DFT results

Cs2ZnInBi2 [P3m1] was studied in r2SCAN+rVV10, where its elongation of the equilibrium shape equals 1.13, its flatness of the equilibrium shape equals 1, its mean surface energy of the equilibrium shape equals 0.33 J/m², its formation energy of a 5 nm particle equals -0.244 eV per atom and its sphericity of the equilibrium shape equals 0.96.